formula  symmetry  case  theory  remark  result
OsAl  Pm-3m  free-standing 0.21 nm thick (110) film, 1 atomic layer, 300 K, current along [001]  PBEsol on rescaled r2SCAN geometries  not checked against measurements; the relaxation wasn't fully converged  G_ball/W (ΔEF = -0.2 eV) 4.95 G₀/nm; G_ball/W (ΔEF = -0.1 eV) 4.69 G₀/nm; G_ball/W (ΔEF = +0.1 eV) 4.81 G₀/nm; G_ball/W (ΔEF = +0.2 eV) 4.79 G₀/nm
Al3Zr  I4/mmm  self-supporting film (orientation (001), thickness 1.08 nm), D023 structure, 7 atomic layers, both faces Al-terminated and cut 2.14 Å above the next Al/Zr layer, 300 K, current along [110]  PBEsol + non-self-consistent spin-orbit coupling on rescaled r2SCAN geometries  not checked against measurements  G_ball/W (ΔEF = -0.2 eV) 7.80 G₀/nm; G_ball/W (ΔEF = -0.1 eV) 8.32 G₀/nm; G_ball/W (ΔEF = +0.1 eV) 7.26 G₀/nm; G_ball/W (ΔEF = +0.2 eV) 7.58 G₀/nm
TaSi2  P6_222  self-supporting film (orientation (10-11), thickness 1.13 nm), 29 atomic layers, both faces Si-terminated and cut 0.67 Å above the next Si layer, 300 K, current along [11-2-3]  PBEsol + non-self-consistent spin-orbit coupling on rescaled r2SCAN geometries  not checked against measurements  G_ball/W (ΔEF = -0.2 eV) 3.72 G₀/nm; G_ball/W (ΔEF = -0.1 eV) 3.68 G₀/nm; G_ball/W (ΔEF = +0.1 eV) 3.00 G₀/nm; G_ball/W (ΔEF = +0.2 eV) 2.68 G₀/nm
ZrSi2  Cmcm  self-supporting film (orientation (001), thickness 0.73 nm), 4 atomic layers, 300 K, current along [1-10]  RPBE on rescaled r2SCAN geometries  not checked against measurements  ballistic Landauer conductance per width 4.46 G₀/nm; ballistic Landauer conductance per cross-sectional area G/A 0.469 ×10¹⁵ S/m²; Sharvin conductance per unit area relative to the bulk value 2.02; (σ/τ)/(σ/τ)_bulk at equal constant τ 2.43
PtAl2  Fm-3m  self-supporting film (orientation (100), thickness 1.67 nm), 11 atomic layers, both faces Al-terminated, 300 K, current along [011]  PBEsol + non-self-consistent spin-orbit coupling on rescaled r2SCAN geometries  not checked against measurements  G_ball/W (ΔEF = -0.2 eV) 14.3 G₀/nm; G_ball/W (ΔEF = -0.1 eV) 14.6 G₀/nm; G_ball/W (ΔEF = +0.1 eV) 14.2 G₀/nm; G_ball/W (ΔEF = +0.2 eV) 14.0 G₀/nm
TiSi2  Fddd  self-supporting film (orientation (010), thickness 3.09 nm), with a the shortest axis and c the longest, 45 atomic layers, both faces Si-terminated and cut 0.72 Å above the next Ti layer, 300 K, current along [10-1]  RPBE on rescaled r2SCAN geometries  not checked against measurements  ballistic Landauer conductance per width 18.7 G₀/nm; ballistic Landauer conductance per cross-sectional area G/A 0.465 ×10¹⁵ S/m²; Sharvin conductance per unit area relative to the bulk value 0.807; (σ/τ)/(σ/τ)_bulk at equal constant τ 0.617
PtAl  P213  free-standing 1.22 nm thick (100) film, 10 atomic layers, both faces Al/Pt-terminated and cut 0.92 Å above the next Al/Pt layer, with 4.2 F atoms/nm² adsorbed in an ordered layer on the top face, 300 K, current along the less conductive in-plane <100> axis  PBEsol + non-self-consistent spin-orbit coupling on rescaled r2SCAN geometries  not checked against measurements  G_ball/W (ΔEF = -0.2 eV) 5.02 G₀/nm; G_ball/W (ΔEF = -0.1 eV) 3.79 G₀/nm; G_ball/W (ΔEF = +0.1 eV) 4.19 G₀/nm; G_ball/W (ΔEF = +0.2 eV) 4.15 G₀/nm
ScAl  Pm-3m  self-supporting film (orientation (111), thickness 0.49 nm), 5 atomic layers, both faces Al-terminated, 300 K, current along [1-21]  r2SCAN  not checked against measurements; partly reconstructed from the ideal cut; magnetic here, unlike the bulk, perhaps spuriously; functionals differ widely on its moments  G_ball/W (ΔEF = -0.2 eV) 2.30 G₀/nm; G_ball/W (ΔEF = -0.1 eV) 2.58 G₀/nm; G_ball/W (ΔEF = +0.1 eV) 2.96 G₀/nm; G_ball/W (ΔEF = +0.2 eV) 3.45 G₀/nm
NbSi2  P6_222  self-supporting film (orientation (0001), thickness 2.2 nm), 10 atomic layers, 300 K, current along [11-20]  RPBE on rescaled r2SCAN geometries  not checked against measurements  ballistic Landauer conductance per width 10.3 G₀/nm; ballistic Landauer conductance per cross-sectional area G/A 0.362 ×10¹⁵ S/m²; Sharvin conductance per unit area relative to the bulk value 1.02; (σ/τ)/(σ/τ)_bulk at equal constant τ 0.690
Re  P6_3/mmc  self-supporting film (orientation (0001), thickness 0.45 nm), 2 atomic layers, 300 K, current along [1-100]  r2SCAN  not checked against measurements  ballistic Landauer conductance per width 8.51 G₀/nm; ballistic Landauer conductance per cross-sectional area G/A 1.48 ×10¹⁵ S/m²; Sharvin conductance per unit area relative to the bulk value 1.33; (σ/τ)/(σ/τ)_bulk at equal constant τ 1.22
Ta2Si  I4/mcm  self-supporting film (orientation (110), thickness 0.73 nm), 7 atomic layers, both faces Ta-terminated and cut 0.75 Å above the next Si layer, 300 K, current along [1-1-1]  PBEsol on rescaled r2SCAN geometries  not checked against measurements  ballistic Landauer conductance per width 5.29 G₀/nm; ballistic Landauer conductance per cross-sectional area G/A 0.566 ×10¹⁵ S/m²; Sharvin conductance per unit area relative to the bulk value 1.28; (σ/τ)/(σ/τ)_bulk at equal constant τ 1.36
Ru2Al3  I4/mmm  self-supporting film (orientation (110), thickness 0.65 nm), 3 atomic layers, 300 K, current along [1-10]  PBEsol on rescaled r2SCAN geometries  not checked against measurements  G_ball/W (ΔEF = -0.2 eV) 5.28 G₀/nm; G_ball/W (ΔEF = -0.1 eV) 5.97 G₀/nm; G_ball/W (ΔEF = +0.1 eV) 5.11 G₀/nm; G_ball/W (ΔEF = +0.2 eV) 5.29 G₀/nm
Rh  Fm-3m  self-supporting film (orientation (111), thickness 3.95 nm), 18 atomic layers, 300 K, current along [1-21]  PBEsol on rescaled r2SCAN geometries  not checked against measurements; functionals differ widely on its moments  ballistic Landauer conductance per width 91.6 G₀/nm; ballistic Landauer conductance per cross-sectional area G/A 1.81 ×10¹⁵ S/m²; Sharvin conductance per unit area relative to the bulk value 0.779; (σ/τ)/(σ/τ)_bulk at equal constant τ 0.667
Al3Hf  I4/mmm  self-supporting film (orientation (112), thickness 0.94 nm), D022 structure, 4 atomic layers, 300 K, current along [11-1]  PBEsol + non-self-consistent spin-orbit coupling on rescaled r2SCAN geometries  not checked against measurements  ballistic Landauer conductance per width 4.89 G₀/nm; ballistic Landauer conductance per cross-sectional area G/A 0.404 ×10¹⁵ S/m²; Sharvin conductance per unit area relative to the bulk value 0.843; (σ/τ)/(σ/τ)_bulk at equal constant τ 0.470
NbP  I4_1md  self-supporting film (orientation (112), thickness 1.09 nm), 10 atomic layers, unlike faces with the top one Nb-terminated, with 3.4 O atoms/nm² adsorbed in an ordered layer on the top face, 300 K, current along [1-10]  RPBE on rescaled r2SCAN geometries  not checked against measurements  G_ball/W (ΔEF = -0.2 eV) 1.57 G₀/nm; G_ball/W (ΔEF = -0.1 eV) 1.68 G₀/nm; G_ball/W (ΔEF = +0.1 eV) 2.22 G₀/nm; G_ball/W (ΔEF = +0.2 eV) 3.12 G₀/nm
W  Im-3m  self-supporting film (orientation (110), thickness 1.12 nm), 5 atomic layers, with 7 O atoms/nm² adsorbed in an ordered layer on the top face, 300 K, current along [001]  PBEsol + non-self-consistent spin-orbit coupling on rescaled r2SCAN geometries  not checked against measurements  ballistic Landauer conductance per width 10.8 G₀/nm; ballistic Landauer conductance per cross-sectional area G/A 0.753 ×10¹⁵ S/m²; Sharvin conductance per unit area relative to the bulk value 0.846; (σ/τ)/(σ/τ)_bulk at equal constant τ 0.589; ballistic conductance relative to the clean film along the same crystal direction 0.671
NiSi  Pnma  self-supporting film (orientation (001), thickness 1.11 nm), 16 atomic layers, both faces Si-terminated and cut 0.59 Å above the next Ni layer, with 5.9 H atoms/nm² adsorbed in an ordered layer on the top face, 300 K, current along [010]  RPBE on rescaled r2SCAN geometries  not checked against measurements  ballistic Landauer conductance per width 8.05 G₀/nm; ballistic Landauer conductance per cross-sectional area G/A 0.551 ×10¹⁵ S/m²; Sharvin conductance per unit area relative to the bulk value 0.979; (σ/τ)/(σ/τ)_bulk at equal constant τ 0.739; ballistic conductance relative to the clean film along the same crystal direction 1.02
AuAl2  Fm-3m  self-supporting film (orientation (110), thickness 2.34 nm), 11 atomic layers, 300 K, current along [001]  r2SCAN  not checked against measurements  G_ball/W (ΔEF = -0.2 eV) 19.3 G₀/nm; G_ball/W (ΔEF = -0.1 eV) 18.6 G₀/nm; G_ball/W (ΔEF = +0.1 eV) 16.2 G₀/nm; G_ball/W (ΔEF = +0.2 eV) 16.6 G₀/nm
W2N  I4_1/amd  self-supporting film (orientation (100), thickness 0.21 nm), 1 atomic layer, 300 K, current along [001]  PBEsol on rescaled r2SCAN geometries  not checked against measurements  G_ball/W (ΔEF = -0.2 eV) 1.64 G₀/nm; G_ball/W (ΔEF = -0.1 eV) 1.80 G₀/nm; G_ball/W (ΔEF = +0.1 eV) 2.56 G₀/nm; G_ball/W (ΔEF = +0.2 eV) 2.26 G₀/nm
TaP  I4_1md  self-supporting film (orientation (001), thickness 1.14 nm), 8 atomic layers, unlike faces with the top one Ta-terminated, with 9 H atoms/nm² adsorbed in an ordered layer on the top face, 300 K, current along the more conductive in-plane <100> axis  PBEsol on rescaled r2SCAN geometries  not checked against measurements  G_ball/W (ΔEF = -0.2 eV) 8.23 G₀/nm; G_ball/W (ΔEF = -0.1 eV) 8.45 G₀/nm; G_ball/W (ΔEF = +0.1 eV) 5.78 G₀/nm; G_ball/W (ΔEF = +0.2 eV) 4.78 G₀/nm
Ti  P6_3/mmc  self-supporting film (orientation (0001), thickness 3.01 nm), 13 atomic layers, 300 K, current along [1-100]  r2SCAN  not checked against measurements; magnetic here, unlike the bulk, perhaps spuriously; functionals differ widely on its moments  G_ball/W (ΔEF = -0.2 eV) 19.6 G₀/nm; G_ball/W (ΔEF = -0.1 eV) 20.3 G₀/nm; G_ball/W (ΔEF = +0.1 eV) 25.6 G₀/nm; G_ball/W (ΔEF = +0.2 eV) 33.0 G₀/nm
MoSi2  I4/mmm  self-supporting film (orientation (110), thickness 2.94 nm), 13 atomic layers, with 5.6 O atoms/nm² adsorbed in an ordered layer on the top face, 300 K, current along [1-1-1]  RPBE on rescaled r2SCAN geometries  not checked against measurements  ballistic Landauer conductance per width 7.85 G₀/nm; ballistic Landauer conductance per cross-sectional area G/A 0.205 ×10¹⁵ S/m²; Sharvin conductance per unit area relative to the bulk value 1.41; (σ/τ)/(σ/τ)_bulk at equal constant τ 0.955; ballistic conductance relative to the clean film along the same crystal direction 0.923
Pt2Al3  P-3m1  self-supporting film (orientation (10-10), thickness 0.8 nm), 7 atomic layers, both faces Al-terminated, 300 K, current along [1-210]  r2SCAN  not checked against measurements  ballistic Landauer conductance per width 2.60 G₀/nm; ballistic Landauer conductance per cross-sectional area G/A 0.251 ×10¹⁵ S/m²; Sharvin conductance per unit area relative to the bulk value 0.518; (σ/τ)/(σ/τ)_bulk at equal constant τ 0.423
Al3Ir  P63/mmc  free-standing 1.93 nm thick (0001) film, 15 atomic layers, both faces Al-terminated and cut 1.32 Å above the next Al/Ir layer, 300 K, current along [1-100]  r2SCAN  not checked against measurements; magnetic here, unlike the bulk, perhaps spuriously  G_ball/W (ΔEF = -0.2 eV) 8.34 G₀/nm; G_ball/W (ΔEF = -0.1 eV) 7.63 G₀/nm; G_ball/W (ΔEF = +0.1 eV) 8.04 G₀/nm; G_ball/W (ΔEF = +0.2 eV) 8.09 G₀/nm
Cu3Al  Pmmn  self-supporting film (orientation (010), thickness 0.39 nm), with the a axis shorter than b, 3 atomic layers, both faces Al/Cu-terminated, 300 K, current along [001]  PBEsol on rescaled r2SCAN geometries  not checked against measurements  G_ball/W (ΔEF = -0.2 eV) 5.24 G₀/nm; G_ball/W (ΔEF = -0.1 eV) 4.78 G₀/nm; G_ball/W (ΔEF = +0.1 eV) 3.76 G₀/nm; G_ball/W (ΔEF = +0.2 eV) 3.15 G₀/nm
Pd2Al3  P-3m1  self-supporting film (orientation (10-10), thickness 1.9 nm), 16 atomic layers, both faces Al-terminated, 300 K, current along [1-210]  PBEsol + non-self-consistent spin-orbit coupling on rescaled r2SCAN geometries  not checked against measurements  ballistic Landauer conductance per width 11.4 G₀/nm; ballistic Landauer conductance per cross-sectional area G/A 0.467 ×10¹⁵ S/m²; Sharvin conductance per unit area relative to the bulk value 0.842; (σ/τ)/(σ/τ)_bulk at equal constant τ 0.721
TaN  Fm-3m  free-standing 1.1 nm thick (100) film, 5 atomic layers, 300 K, current along [011]  PBEsol on rescaled r2SCAN geometries  not checked against measurements  ballistic Landauer conductance per width 17.2 G₀/nm; ballistic Landauer conductance per cross-sectional area G/A 1.22 ×10¹⁵ S/m²; Sharvin conductance per unit area relative to the bulk value 0.731; (σ/τ)/(σ/τ)_bulk at equal constant τ 0.531
Ni2Al3  P-3m1  self-supporting film (orientation (10-10), thickness 1.11 nm), 10 atomic layers, both faces Al-terminated, 300 K, current along [1-210]  r2SCAN  not checked against measurements  G_ball/W (ΔEF = -0.2 eV) 6.99 G₀/nm; G_ball/W (ΔEF = -0.1 eV) 6.30 G₀/nm; G_ball/W (ΔEF = +0.1 eV) 6.65 G₀/nm; G_ball/W (ΔEF = +0.2 eV) 7.06 G₀/nm
WC  P-6m2  free-standing 1.28 nm thick (0001) film, 9 atomic layers, both faces W-terminated, with 6.8 F atoms/nm² adsorbed in an ordered layer on the top face, 300 K, current along [11-20]  PBEsol on rescaled r2SCAN geometries  not checked against measurements  G_ball/W (ΔEF = -0.2 eV) 6.08 G₀/nm; G_ball/W (ΔEF = -0.1 eV) 6.12 G₀/nm; G_ball/W (ΔEF = +0.1 eV) 6.39 G₀/nm; G_ball/W (ΔEF = +0.2 eV) 6.38 G₀/nm
Al2Sc  Fd-3m  self-supporting film (orientation (100), thickness 1.07 nm), 11 atomic layers, both faces Al-terminated, 300 K, current along the less conductive in-plane <110> axis  r2SCAN  not checked against measurements  G_ball/W (ΔEF = -0.2 eV) 4.68 G₀/nm; G_ball/W (ΔEF = -0.1 eV) 5.10 G₀/nm; G_ball/W (ΔEF = +0.1 eV) 5.13 G₀/nm; G_ball/W (ΔEF = +0.2 eV) 5.85 G₀/nm
Pt  Fm-3m  self-supporting film (orientation (111), thickness 1.13 nm), 5 atomic layers, with 7.5 Cl atoms/nm² adsorbed in an ordered layer on the top face, 300 K, current along [1-21]  r2SCAN on rescaled PBEsol geometries  not checked against measurements; the adsorbed atoms are so close that they probably repel and overlap  G_ball/W (ΔEF = -0.2 eV) 21.9 G₀/nm; G_ball/W (ΔEF = -0.1 eV) 22.8 G₀/nm; G_ball/W (ΔEF = +0.1 eV) 18.8 G₀/nm; G_ball/W (ΔEF = +0.2 eV) 16.8 G₀/nm
VSi2  P6222  free-standing 1.13 nm thick (10-10) film, 17 atomic layers, both faces Si-terminated and cut 0.64 Å above the next Si layer, 300 K, current along [0001]  PBEsol on rescaled r2SCAN geometries  not checked against measurements; functionals differ widely on its moments  ballistic Landauer conductance per width 5.03 G₀/nm; ballistic Landauer conductance per cross-sectional area G/A 0.344 ×10¹⁵ S/m²; Sharvin conductance per unit area relative to the bulk value 0.787; (σ/τ)/(σ/τ)_bulk at equal constant τ 0.332